## MgZn2Te3 [P-3m1]
r2SCAN+D3(BJ) results
electronic density of states near the Fermi level (within about 0.2 eV): 0.341 states/eV per atom